First-principles data

Formula & Symmetry & Method & Remark & Result & measured \\
\hline
Al$_{2}$CuAgS$_{4}$ & I-42m & DFT-HSE06 & - & theoretical direct gap E$_{g}$^dir 2.60 eV; theoretical E$_{gap}$ with SO coupling 2.58 eV; volumetric mass density 3.68 g/cc; formation energy ΔE$_{cp}$ relative to the most competing phases 38 meV per atom & - \\
Zn$_{3}$TeO$_{6}$ & R-3 & DFT-HSE06 & - & theoretical direct gap E$_{g}$^dir 3.57 eV; theoretical E$_{gap}$ with SO coupling 3.39 eV; volumetric mass density 6.18 g/cc; formation energy ΔE$_{cp}$ relative to the most competing phases 32 meV per atom & - \\
PtSiS & P2$_{1}$3 & DFT-HSE06 & - & theoretical direct gap E$_{g}$^dir 2.24 eV; theoretical E$_{gap}$ with SO coupling 2.00 eV; volumetric mass density 8.80 g/cc; formation energy ΔE$_{cp}$ relative to the most competing phases 36 meV per atom & - \\
NdAlO3 & R-3c & DFT-HSE06 & 4f levels left out & theoretical direct gap E$_{g}$^dir 5.80 eV & - \\
Sc$_{2}$GeSe$_{4}$ & R-3m & DFT-HSE06 & - & theoretical direct gap E$_{g}$^dir 1.85 eV & - \\
NdHO & F-43m & DFT-HSE06 & 4f levels left out & theoretical direct gap E$_{g}$^dir 4.92 eV; theoretical E$_{gap}$ with SO coupling 4.62 eV & - \\
TaNaO$_{2}$ & P6$_{3}$/mmc & DFT-HSE06 & - & theoretical direct gap E$_{g}$^dir 2.35 eV; theoretical E$_{gap}$ with SO coupling 2.26 eV; volumetric mass density 9.05 g/cc; formation energy ΔE$_{cp}$ relative to the most competing phases 18 meV per atom & - \\
TiRaO$_{3}$ & R3m & DFT-HSE06 & - & theoretical direct gap E$_{g}$^dir 4.75 eV & - \\
Nd$_2$InN$_3$ & Pnma & DFT-r2SCAN & 4f levels left out & theoretical direct gap E$_{g}$^dir 1.23 eV; theoretical E$_{gap}$ with SO coupling 1.21 eV & - \\
spinel Ga$_{2}$MgO$_{4}$ & - & DFT-r2SCAN & - & theoretical direct gap E$_{g}$^dir 4.11 eV & - \\
Cu$_{2}$Sr$_{4}$O$_{7}$ & C2/m & r²SCAN+U & - & theoretical direct gap E$_{g}$^dir 1.25 eV & - \\
AlF$_{3}$ & Im-3 & DFT-r2SCAN & - & theoretical direct gap E$_{g}$^dir 8.95 eV & AlF3 (R-3c): band gap 11.0 eV (approximate value) \\